Computed values

monoclinic HfO2, W_i defect, charge -3, spin 1/2, about C1 symmetry, nucleus: Hf with 7 O at 2.10 to 2.27 Å and 1 W at 2.57 Å, 2.57 Å from the atom with the most spin
functional: r2SCAN on HSE06 geometries
remark: hardly checked against measurements for such a metal; this charge is never the stable one; the isotropic part lacks core polarization
Hf-177 isotropic HFCC: 39.7 MHz
¹⁷⁷Hf anisotropic hyperfine parameter b (A∥ = a + 2b): 6.00 MHz